Simulation summary

We ran MACE-MPA-0 (machine-learned potential) on a neutral Ag vacancy in Sc2IrAg in Fm-3m (32-atom cell, from the pure elements) and found that its defect formation enthalpy ΔH$_f$ is 0.47 eV.
When monoclinic Pd$_3$Te$_3$Se in Cm is calculated with r2SCAN+D3(BJ), the E$_{form}$ is -0.31 eV/atom.
When hexagonal Co$_3$Ni in P$\bar{6}$m2 is calculated with DFT-LDA, the magnetic moment is 1.29 μB/atom.
When the neutral vanadium vacancy (Vac$_{\mathrm{V}}$) in triclinic NiV$_2$F$_{12}$ in P$\bar{1}$ (45 atoms per supercell) is calculated with r²SCAN, the calculated largest energy gap near the Fermi level is 0.584 eV and the calculated energy gap between occupied and unoccupied states is 0.116 eV.
We ran PET-OMat-S (machine-learned potential) on a neutral Pd interstitial (Pd$_{\mathrm{i}}$) in trigonal Y$_2$Rh$_3$PdIn$_2$ in P3m1 (32-atom host supercell, chemical potentials taken from the elemental phases) and found that its defect formation enthalpy ΔH$_f$ is -0.94 eV.
When a neutral Sr-on-Zn antisite in SrIrZnO5 in C2/c (32-atom cell) is calculated with GGA-PBEsol (remark: doubtful: the cells may be in different spin or electronic states, so their differences needn't come from the stated change), the density of electronic states g(E) within roughly 0.4 eV on either side of the Fermi level is 0.529 states/eV per atom, the total spin moment per cell is 0.089 Bohr magnetons and the highest spin moment of any atom is 0.755 Bohr magnetons.
We ran r2SCAN-L on tetragonal La$_2$AuGe in P4/mmm and found that its density of electronic states g(E) within roughly 0.4 eV on either side of the Fermi level is 0.836 states/eV per atom.
We ran DFT-LDA on orthorhombic MgNi$_6$As$_2$P$_2$ in Amm2 (remark: doubtful: it includes the strain energy of another functional's geometry) and found that its energy relative to the composition-weighted average of MgNi$_6$As$_4$ and MgNi$_6$P$_4$ in their P$\bar{6}$m2 forms is -14.46 meV/atom.
When monoclinic MgRuO$_4$ in P2$_1$/c is calculated with SevenNet-l3i5 (machine-learned potential), the K$_0$ is 154 GPa.
We ran GGA-PBEsol on orthorhombic Na$_2$SnCl$_4$ in Cmmm and found that its E$_{form}$ is -1.47 eV/atom.
We ran r2SCAN+SOC on a neutral C-on-N antisite (C$_{\mathrm{N}}$) (site 3 of 3) in tetragonal Ti$_2$Nb$_2$CN$_3$ in P4mm (32 atoms per supercell) and found that its density of electronic states g(E) within roughly 0.4 eV on either side of the Fermi level is 0.407 states/eV per atom.
We ran r2SCAN+D4 on orthorhombic Cd$_3$Zn$_5$Se$_8$ in Pmm2 and found that its calculated largest energy gap near the Fermi level is 1.442 eV and its calculated energy gap between occupied and unoccupied states is 1.442 eV.
We ran TM on In replacing Al (In$_{\mathrm{Al}}$) in tetragonal LaYAgAl in P4mm (1 of 8 replaced) and found that its density of electronic states g(E) within roughly 0.4 eV on either side of the Fermi level is 0.753 states/eV per atom.
We ran vdW-DF3-opt2 on monoclinic Pt$_5$Te in C2/m and found that its density of electronic states g(E) within roughly 0.4 eV on either side of the Fermi level is 0.904 states/eV per atom.
When the (10-10) surface of Zr2Ni4InGa in P-3m1 (3.6 Å film) is calculated with vdW-DF2, the calculated VBM–CBM gap is 0.00 eV.
When S replacing O (S$_{\mathrm{O}}$) (5-fold site) in tetragonal NaPrTiO$_4$ in P4/nmm (12.5% S doping) is calculated with HSE, the total spin moment per cell is 4 Bohr magnetons and the highest spin moment of any atom is 1.931 Bohr magnetons.